With PBEsol+DMFT, we obtain for V5Ru4Ni in P4/mmm, no. 123 a largest screened d-shell local moment in the paramagnetic phase of 0.464 μB, a maximum instantaneous local moment of a d shell of 1.921 μB and a quasi-particle mass in units of the bare band mass of 1.394.
Calculations on ZrNbMo2Si2 in Pmn2_1, no. 31 with r2SCAN yield an average DOS within approximately ±0.4 eV of the Fermi level of 0.560 states/eV per atom, a Voigt–Reuss–Hill shear modulus of 110.3 GPa, a VRH Young's modulus of 280.6 GPa, a ν_VRH of 0.272, a polycrystalline longitudinal sound velocity of 6.893 km/s and a transverse elastic wave velocity in the polycrystal of 3.859 km/s.
With N12, we obtain for Mo2AuSe4 in Fd-3m, no. 227 (remark: not the ground state; doubtful) a V/N of 21.3 A^3/atom.
Calculations on AlB5N3As3 in Amm2 with rev-vdW-DF2 yield a ΔEf of 0.08 eV per atom.
Calculations on Li2AgF3 in P-3m1, no. 164 with HSE06 yield a lowest photon energy hν with α ≥ 10 μm⁻¹ of 5.610 eV, a R at 589 nm of 4.798 %, a 589 nm refractive index of 1.561, a k at 589 nm of 0.000, a 193 nm refractive index of 1.752 and a k at 193 nm of 0.415.
Calculations on ordered Hf0.5Ti0.5SnS4 in C2/m, no. 12 with HSE06 yield a lattice constant a of 12.45 Å, a lattice parameter b of 7.323 Å, a c-axis lattice parameter of 7.117 Å, a mass density of 4.415 g/cm³, a mean distance to the closest neighbouring atom of 2.486 Å and a conventional unit cell angle β of 123.3 °.
Calculations on MgCu2I4 in I-42m, no. 121 with MACE-MPA-0+D3(BJ) (machine-learned potential) yield a Voigt–Reuss–Hill shear modulus of 8.49 GPa, a VRH Young's modulus of 22.56 GPa, an elastic stiffness c11 of 29.27 GPa, an elastic stiffness c12 of 21.02 GPa, an elastic stiffness c13 of 18.07 GPa and an elastic stiffness c33 of 26.47 GPa.
With MACE-MPA-0 (machine-learned potential), we obtain for In5GaAl2N2P6 in Cm (+2% uniaxial strain along [001]) a V/N of 21.7 A^3/atom.